When CdSn2S3 (Imm2) is calculated with r2SCAN+rVV10, the m*_DOS,h is 1.2 m_0, the effective density of states at the valence band edge at 300 K is 3.3e+19 per cm³ and the splitting of the top two valence bands is 0.00 eV.
We ran r2SCAN+rVV10 on ScBr₄ (C2/m, monoclinic) and found that its m*_DOS,h is 7.8 m_0, its effective density of states at the valence band edge at 300 K is 5.5e+20 per cm³ and its splitting of the top two valence bands is 0.04 eV.
When ZrSnBr₆ (C2/m, monoclinic) is calculated with r2SCAN+rVV10, the m*_DOS,h is 1.8 m_0, the effective density of states at the valence band edge at 300 K is 6e+19 per cm³ and the splitting of the top two valence bands is 0.98 eV.
When GaHPo (Cm, monoclinic) is calculated with r2SCAN+rVV10, the m*_DOS,h is 3.1 m_0, the effective density of states at the valence band edge at 300 K is 1.3e+20 per cm³ and the splitting of the top two valence bands is 0.00 eV.
We ran r2SCAN meta-GGA on CuTcO4Br (P-1) and found that its m*_DOS,h is 8.7 m_0, its effective density of states at the valence band edge at 300 K is 6.5e+20 per cm³ and its splitting between the top valence band and the next same-spin band is 0.00 eV.
When C₉H₄ClErN₂O₈ (P1̄, triclinic) is calculated with r2SCAN+rVV10, the m*_DOS,h is 14 m_0, the effective density of states at the valence band edge at 300 K is 1.4e+21 per cm³ and the splitting of the top two valence bands is 0.00 eV.
When C₇H₆ClN₅Zn (P2₁/c, monoclinic) is calculated with r2SCAN+rVV10, the m*_DOS,h is 16 m_0, the effective density of states at the valence band edge at 300 K is 1.6e+21 per cm³ and the splitting of the top two valence bands is 0.00 eV.
When Cd(HSO4)2 (P21/c) is calculated with r2SCAN+rVV10, the m*_DOS,h is 14 m_0, the effective density of states at the valence band edge at 300 K is 1.3e+21 per cm³ and the splitting of the top two valence bands is 0.00 eV.
We ran r2SCAN+rVV10 on HgTcO₄F (C2/m, monoclinic) and found that its m*_DOS,h is 3.2 m_0, its effective density of states at the valence band edge at 300 K is 1.5e+20 per cm³ and its splitting of the top two valence bands is 0.27 eV.
We ran HSE06+SOC on Cu2HgIn2S5 (Cm) and found that its m*_DOS,h is 1.6 m_0 and its effective density of states at the valence band edge at 300 K is 5.1e+19 per cm³.
When ordered SnSe₀.₂₅S₀.₇₅ (Pm, monoclinic) is calculated with r2SCAN+rVV10, the m*_DOS,h is 1.4 m_0, the effective density of states at the valence band edge at 300 K is 4e+19 per cm³ and the splitting of the top two valence bands is 0.25 eV.
We ran r2SCAN+rVV10 on C₂H₉BKN (P2₁/c, monoclinic) and found that its m*_DOS,h is 10 m_0, its effective density of states at the valence band edge at 300 K is 8.2e+20 per cm³ and its splitting of the top two valence bands is 0.00 eV.